Calculated properties

[r2SCAN meta-GGA] rock-salt TiN (Fm-3m, No. 225): minimum plasma frequency over polarization directions = 7.85 eV, ratio of the two largest principal plasma energies (smaller/larger) = 1, solar absorptance of a flat surface = 23 %, luminous transmittance in daylight (10 nm film) = 72 %, plasmonic quality factor −ε1/ε2 at 633 nm = 3.90, reflectivity at 633 nm = 86 %
[r²SCAN+rVV10] AgCuMgAlSe4 (I-4, No. 82), wavelength: 1064, thickness: 10: minimum plasma frequency over polarization directions = 1.32 eV, ratio of the two largest principal plasma energies (smaller/larger) = 1, spectral width of the transparent region above the lowest plasmon frequency = 0.00 eV, reflectivity at 1064 nm = 38 %, plasmonic quality factor −ε1/ε2 at 1064 nm = 0.42, CIE L* = 43
[r2SCAN meta-GGA] L12 Cu3Al: minimum plasma frequency over polarization directions = 9.02 eV, ratio of the two largest principal plasma energies (smaller/larger) = 1, plasmonic quality factor −ε1/ε2 at 633 nm = 5.17, reflectivity at 633 nm = 89 %, polarization-dependent reflectance difference (633 nm) = 0 points, ⟨ε2^inter⟩ (λ = 800–2500 nm) = 3.3
[r2SCAN meta-GGA] Sr2La4Bi3O4Te (P4/mmm, No. 123): minimum plasma frequency over polarization directions = 0.01 eV, ratio of the two largest principal plasma energies (smaller/larger) = 1, solar absorptance of a flat surface = 53 %, luminous transmittance in daylight (10 nm film) = 80 %, plasmonic quality factor −ε1/ε2 at 633 nm = 0.00, reflectivity at 633 nm = 24 %
[r2SCAN meta-GGA] Ca2Al3Zr16N21 (R3m): minimum plasma frequency over polarization directions = 0.04 eV, ratio of the two largest principal plasma energies (smaller/larger) = 1, solar absorptance of a flat surface = 20 %, luminous transmittance in daylight (10 nm film) = 81 %, plasmonic quality factor −ε1/ε2 at 800 nm = 11.27, reflectivity at 800 nm = 96 %
[r2SCAN meta-GGA] Pt3Te26 (C2/m, No. 12), wavelength: 633, thickness: 10: minimum plasma frequency over polarization directions = 0.68 eV, ratio of the two largest principal plasma energies (smaller/larger) = 0.95, reflectivity at 633 nm = 57 %, plasmonic quality factor −ε1/ε2 at 633 nm = 0.29, CIE L* = 80, red–green coordinate a* = -1
[r2SCAN meta-GGA] KLiMgSbP (P4/nmm, No. 129): minimum plasma frequency over polarization directions = 0.12 eV, ratio of the two largest principal plasma energies (smaller/larger) = 1, solar absorptance of a flat surface = 46 %, plasmonic quality factor −ε1/ε2 at 1064 nm = 3.18, reflectivity at 1064 nm = 67 %, polarization-dependent reflectance difference (1064 nm) = 71 points
[r²SCAN+rVV10] In3Ta2O6 (P63/mcm, No. 193): minimum plasma frequency over polarization directions = 0.41 eV, ratio of the two largest principal plasma energies (smaller/larger) = 1, solar absorptance of a flat surface = 40 %, luminous transmittance in daylight (10 nm film) = 76 %, plasmonic quality factor −ε1/ε2 at 633 nm = 1.39, reflectivity at 633 nm = 60 %
[r2SCAN meta-GGA] Ca3In4O8 (I4/mmm, No. 139): minimum plasma frequency over polarization directions = 3.70 eV, ratio of the two largest principal plasma energies (smaller/larger) = 0.92, solar absorptance of a flat surface = 44 %, luminous transmittance in daylight (10 nm film) = 98 %, plasmonic quality factor −ε1/ε2 at 633 nm = 1.35, reflectivity at 633 nm = 52 %
[r2SCAN meta-GGA] Cs3AuBr (Ama2, No. 40): minimum plasma frequency over polarization directions = 0.30 eV, ratio of the two largest principal plasma energies (smaller/larger) = 0.98, solar absorptance of a flat surface = 84 %, luminous transmittance in daylight (10 nm film) = 95 %, plasmonic quality factor −ε1/ε2 at 633 nm = 0.00, reflectivity at 633 nm = 2 %
[r2SCAN meta-GGA] Ca3YO4 (R-3m): minimum plasma frequency over polarization directions = 0.50 eV, ratio of the two largest principal plasma energies (smaller/larger) = 1, solar absorptance of a flat surface = 49 %, luminous transmittance in daylight (10 nm film) = 92 %, plasmonic quality factor −ε1/ε2 at 633 nm = 2.31, reflectivity at 633 nm = 71 %
[r2SCAN meta-GGA] Na2W2O5N (P4/mmm, No. 123): minimum plasma frequency over polarization directions = 4.36 eV, ratio of the two largest principal plasma energies (smaller/larger) = 0.97, solar absorptance of a flat surface = 48 %, luminous transmittance in daylight (10 nm film) = 96 %, plasmonic quality factor −ε1/ε2 at 633 nm = 0.00, reflectivity at 633 nm = 11 %
[r2SCAN meta-GGA] double perovskite Sr2FeMoO6 (I4/m, No. 87): minimum plasma frequency over polarization directions = 2.84 eV, ratio of the two largest principal plasma energies (smaller/larger) = 0.98, solar absorptance of a flat surface = 73 %, luminous transmittance in daylight (10 nm film) = 90 %, plasmonic quality factor −ε1/ε2 at 633 nm = 0.00, reflectivity at 633 nm = 10 %
[r2SCAN meta-GGA] Cu2In9N8 (I-4m2, No. 119): minimum plasma frequency over polarization directions = 0.71 eV, ratio of the two largest principal plasma energies (smaller/larger) = 1, solar absorptance of a flat surface = 70 %, luminous transmittance in daylight (200 nm film) = 0.00 %, plasmonic quality factor −ε1/ε2 at 555 nm = 0.00, reflectivity at 555 nm = 29 %
[r2SCAN meta-GGA] Cu2H (P-3m1): minimum plasma frequency over polarization directions = 6.10 eV, ratio of the two largest principal plasma energies (smaller/larger) = 0.74, solar absorptance of a flat surface = 38 %, luminous transmittance in daylight (10 nm film) = 26 %, plasmonic quality factor −ε1/ε2 at 633 nm = 0.00, reflectivity at 633 nm = 58 %
[r2SCAN meta-GGA] Rb2Ba2O (P63/mmc, No. 194), wavelength: 633, thickness: 10: minimum plasma frequency over polarization directions = 1.43 eV, ratio of the two largest principal plasma energies (smaller/larger) = 0.61, spectral width of the transparent region above the lowest plasmon frequency = 0.00 eV, reflectivity at 633 nm = 43 %, plasmonic quality factor −ε1/ε2 at 633 nm = 0.42, CIE L* = 74
[r2SCAN meta-GGA] ZnSc8Hf6N15 (C2/m, No. 12): minimum plasma frequency over polarization directions = 4.65 eV, ratio of the two largest principal plasma energies (smaller/larger) = 1, solar absorptance of a flat surface = 43 %, luminous transmittance in daylight (10 nm film) = 92 %, plasmonic quality factor −ε1/ε2 at 633 nm = 0.91, reflectivity at 633 nm = 43 %
[r²SCAN+rVV10] Ca2Y3Te4F2 (P-3m1, No. 164): minimum plasma frequency over polarization directions = 1.15 eV, ratio of the two largest principal plasma energies (smaller/larger) = 1, solar absorptance of a flat surface = 51 %, luminous transmittance in daylight (200 nm film) = 11 %, plasmonic quality factor −ε1/ε2 at 555 nm = 0.00, reflectivity at 555 nm = 7 %
[r2SCAN meta-GGA] Ti7O9N2 (C2/m, No. 12): minimum plasma frequency over polarization directions = 1.25 eV, ratio of the two largest principal plasma energies (smaller/larger) = 0.51, solar absorptance of a flat surface = 60 %, luminous transmittance in daylight (200 nm film) = 3 %, plasmonic quality factor −ε1/ε2 at 555 nm = 0.00, reflectivity at 555 nm = 19 %
[r2SCAN meta-GGA] AgSe (F-43m, No. 216), wavelength: 633, thickness: 10: minimum plasma frequency over polarization directions = 5.15 eV, ratio of the two largest principal plasma energies (smaller/larger) = 1, spectral width of the transparent region above the lowest plasmon frequency = 0.96 eV, reflectivity at 633 nm = 81 %, plasmonic quality factor −ε1/ε2 at 633 nm = 3.47, CIE L* = 88
[r²SCAN+rVV10] CsCu3Se3 (P63/mcm): minimum plasma frequency over polarization directions = 0.35 eV, ratio of the two largest principal plasma energies (smaller/larger) = 1, solar absorptance of a flat surface = 56 %, luminous transmittance in daylight (10 nm film) = 94 %, plasmonic quality factor −ε1/ε2 at 633 nm = 0.00, reflectivity at 633 nm = 43 %
[r2SCAN meta-GGA] Cu7S3Cl4 (P3m1, No. 156): minimum plasma frequency over polarization directions = 0.27 eV, ratio of the two largest principal plasma energies (smaller/larger) = 1, solar absorptance of a flat surface = 63 %, luminous transmittance in daylight (200 nm film) = 17 %, plasmonic quality factor −ε1/ε2 at 555 nm = 0.00, reflectivity at 555 nm = 5 %
[r2SCAN meta-GGA] CaSc3O3N (Pm-3m, No. 221): minimum plasma frequency over polarization directions = 5.52 eV, ratio of the two largest principal plasma energies (smaller/larger) = 1, solar absorptance of a flat surface = 25 %, luminous transmittance in daylight (10 nm film) = 91 %, plasmonic quality factor −ε1/ε2 at 633 nm = 6.55, reflectivity at 633 nm = 89 %
[r2SCAN meta-GGA] K4NbO4 (P-421c, No. 114), wavelength: 633, thickness: 10: minimum plasma frequency over polarization directions = 1.81 eV, ratio of the two largest principal plasma energies (smaller/larger) = 0.78, spectral width of the transparent region above the lowest plasmon frequency = 4.40 eV, reflectivity at 633 nm = 7 %, plasmonic quality factor −ε1/ε2 at 633 nm = 0.00, CIE L* = 20
[r2SCAN meta-GGA] Sc23VO32 (P4/mmm, No. 123), wavelength: 633, thickness: 10: minimum plasma frequency over polarization directions = 3.62 eV, ratio of the two largest principal plasma energies (smaller/larger) = 1, spectral width of the transparent region above the lowest plasmon frequency = 0.01 eV, reflectivity at 633 nm = 47 %, plasmonic quality factor −ε1/ε2 at 633 nm = 0.77, CIE L* = 48
[r²SCAN+rVV10] La6Mg2P3S4 (R-3m, No. 166): minimum plasma frequency over polarization directions = 0.97 eV, ratio of the two largest principal plasma energies (smaller/larger) = 1, solar absorptance of a flat surface = 52 %, luminous transmittance in daylight (200 nm film) = 6 %, plasmonic quality factor −ε1/ε2 at 555 nm = 0.00, reflectivity at 555 nm = 13 %
[r2SCAN meta-GGA] cubic perovskite SrFeO3 (Pm-3m, No. 221): minimum plasma frequency over polarization directions = 3.73 eV, ratio of the two largest principal plasma energies (smaller/larger) = 1, solar absorptance of a flat surface = 58 %, luminous transmittance in daylight (200 nm film) = 0.00 %, plasmonic quality factor −ε1/ε2 at 555 nm = 0.00, reflectivity at 555 nm = 35 %
[DFT (PBEsol)] SrLa3Te4 (Pm-3m), wavelength: 555, thickness: 200: minimum plasma frequency over polarization directions = 4.28 eV, ratio of the two largest principal plasma energies (smaller/larger) = 1, reflectivity at 555 nm = 14 %, plasmonic quality factor −ε1/ε2 at 555 nm = 0.00, CIE L* = 46, red–green coordinate a* = 4
[r2SCAN meta-GGA] Sr5La2Bi2MgAlO9 (Cmmm, No. 65): minimum plasma frequency over polarization directions = 0.00 eV, ratio of the two largest principal plasma energies (smaller/larger) = 1, solar absorptance of a flat surface = 56 %, luminous transmittance in daylight (10 nm film) = 96 %, plasmonic quality factor −ε1/ε2 at 633 nm = 0.00, reflectivity at 633 nm = 39 %
[r2SCAN meta-GGA] CaYHf2N4 (P2/m): minimum plasma frequency over polarization directions = 4.72 eV, ratio of the two largest principal plasma energies (smaller/larger) = 1, solar absorptance of a flat surface = 49 %, luminous transmittance in daylight (10 nm film) = 94 %, plasmonic quality factor −ε1/ε2 at 633 nm = 0.00, reflectivity at 633 nm = 3 %
[r2SCAN meta-GGA] Rb4K4Pt (I4/m, No. 87): minimum plasma frequency over polarization directions = 2.02 eV, ratio of the two largest principal plasma energies (smaller/larger) = 0.56, solar absorptance of a flat surface = 43 %, luminous transmittance in daylight (200 nm film) = 2 %, plasmonic quality factor −ε1/ε2 at 555 nm = 0.55, reflectivity at 555 nm = 35 %
[DFT (PBEsol)] Na3W2O7 (Cmc21, No. 36), wavelength: 633, thickness: 10: minimum plasma frequency over polarization directions = 0.77 eV, ratio of the two largest principal plasma energies (smaller/larger) = 0.99, spectral width of the transparent region above the lowest plasmon frequency = 1.75 eV, reflectivity at 633 nm = 6 %, plasmonic quality factor −ε1/ε2 at 633 nm = 0.00, CIE L* = 37